Simulation summary

AM05 run on CsIn3 in F222, Ga substituting for In (6-fold site), 1 in 18 (remark: doubtful: it includes the strain energy of another functional's geometry) finished: substitutional energy = 0.13 eV
HSE06 hybrid DFT run on Ta1 Ti1 W4(100) slab in Cmmm, No. 65, 8.9 Å thick film (remark: doubtful: it includes the strain energy of another functional's geometry) finished: E_surf = 3.21 J m-2
PET-OMat-S+D3(BJ) (machine-learned potential) run on ordered Hf0.5Zr0.5SnSe4 in P-3m1, No. 164, P-for-Se substitution (PSe) (site 2 of 4), site fraction 1/24 finished: substitutional energy = 1.65 eV
r2SCAN+rVV10 run on Pt1 Se2 Te2 Zr1 in P3m1, No. 156, I-for-Se substitution (ISe) (next to 3 Zr), site fraction 1/8 finished: electronic density of states near the Fermi level (within about 0.4 eV) = 0.274 states/eV per atom
r2SCAN meta-GGA run on epsilon-dititanium nitride, C-for-N substitution (CN), site fraction 1/8 finished: substitutional energy = 1.97 eV
rMS-RPBEl run on Se1 Ta1 Te3 Zr1 in P3m1, No. 156, neutral Te on the Se site (TeSe), 24-atom host supercell finished: electronic density of states near the Fermi level (within about 0.4 eV) = 0.436 states/eV per atom
BEEF-vdW run on Ca2 In1 Pt2 in C2/c, No. 15 finished: electronic density of states near the Fermi level (within about 0.2 eV) = 0.371 states/eV per atom
r2SCAN meta-GGA run on Bi2 O4 Zn1(010) slab in C2/m, No. 12, 8.5 Å thick film finished: electron affinity (EA) = 2.95 eV